Computed values

Calculations on ordered Mg₀.₅Cd₀.₂₅Zn₀.₂₅O (space group Cm) with HISS (remark: doubtful) yield a harmonic mean of the directional hole effective masses of 1.130 mₑ.

Calculations on RbNa2As (space group Pmmn) with HLE16 (remark: doubtful) yield a harmonic mean of the directional hole effective masses of 1.405 mₑ.

Calculations on Ta₄Ru₂NiPdSn₄ (space group I4̄) with DFT (PBEsol) yield a harmonic mean of the directional hole effective masses of 0.549 mₑ, a modulus of rigidity (Hill average) of 73.14 GPa, a modulus of elasticity (Hill average) of 192.4 GPa, a highest Γ-point phonon frequency of the simulation cell of 247.9 cm^-1, an excess enthalpy over a mechanical mixture of I4̄2d Ta₂RuNiSn₂ and I4̄2d Ta₂RuPdSn₂ of 2.688 meV atom⁻¹ and a ν_H of 0.315.

Calculations on Ti3MnO8 (space group Cm) with HSE06 hybrid DFT yield a harmonic mean of the directional hole effective masses of 2.964 mₑ and a maximum local spin moment of 2.626 Bohr magnetons.

Calculations on a sheet of HfPtS3Se (space group Pm) (2 layers) with MS-PBEl yield a harmonic mean of the directional hole effective masses of 0.815 mₑ.

Calculations on Mg₃ZnCd₂Se₃Te₃ (space group Cm) with MS-B86bl yield a harmonic mean of the directional hole effective masses of 0.280 mₑ.

With N12, we obtain for BiSb₅Se₉ (space group P31m) (remark: doubtful: the gap is so narrow that the bands may be inverted) a harmonic mean of the directional hole effective masses of 0.675 mₑ.

Calculations on Pb₃SnSSe₃ (space group Cm) with r2SCAN meta-GGA yield a harmonic mean of the directional hole effective masses of 0.168 mₑ.

Calculations on RbAuS₂ (space group P4/mbm) with mTASK (remark: doubtful) yield a harmonic mean of the directional hole effective masses of 1.129 mₑ.

Calculations on AsSeCl (space group P3m1) with PBEsol+D3(BJ)+SOC yield a harmonic mean of the directional hole effective masses of 0.670 mₑ.

Calculations on K2CdSnS4 (space group I-42m) with r2SCAN meta-GGA yield a harmonic mean of the directional hole effective masses of 1.146 mₑ.

With HISS, we obtain for a 2D form of CuC₄N₂H₄Cl₂ (space group C2/m) (3 monolayers) a harmonic mean of the directional hole effective masses of 1.065 mₑ and a maximum local spin moment of 0.723 Bohr magnetons.

With DFT (PBEsol), we obtain for Sn₆B₃O₉Br₂Cl (space group R3) a harmonic mean of the directional hole effective masses of 0.990 mₑ and an excess enthalpy over a mechanical mixture of P321 Sn₂BO₃Br and P321 Sn₂BO₃Cl of 1.560 meV atom⁻¹.

Calculations on CsVCl₆ (space group C2/m) with r²SCAN+SOC (remark: doubtful) yield a harmonic mean of the directional hole effective masses of 3.217 mₑ.

With r²SCAN+D3(BJ), we obtain for a 2D form of MgVI₄ (space group P2/m) (1-layer slab) a harmonic mean of the directional hole effective masses of 2.858 mₑ and a maximum local spin moment of 2.798 Bohr magnetons.

With mTASK, we obtain for Cd2Hg2Mg3Zn3Se10 (space group Pm) a harmonic mean of the directional hole effective masses of 0.398 mₑ and a median optical transition energy of 7.223 eV.